## BN (boron nitride) (space group F4̄3m), Si_B defect, charge state +1
r2SCAN + T-matrix results
remark: not checked against measurements; the defect's scattering is probably a little low; a weak resonance can come from the cell's size
phonon-scattering resonance frequency f_res: 12 THz